Computed values

compound  symmetry  functional  result
SrIn2Te2Se2  Cccm  r2SCAN+rVV10  hole mass (along b) 0.41 m_e; hole mass (along c) 1.2 m_e; hole mass (along a) 1.2 m_e
Pd5AuIn3  P6_3/mcm, No. 193  r2SCAN  reflectance (450 nm) 47 %; reflectance (550 nm) 52 %; reflectance (633 nm) 62 %; reflectance (650 nm) 63 %
Sc2GaVO6  R3, No. 146  r2SCAN+U  elastic constant (C15) 30.1 GPa
K2RuONBr5  Pnma, No. 62  r2SCAN+rVV10 shifted to the HSE06 gap  refractive index at 589 nm (along a) 2.09; refractive index at 589 nm (along b) 2.00; refractive index at 589 nm (along c) 2.15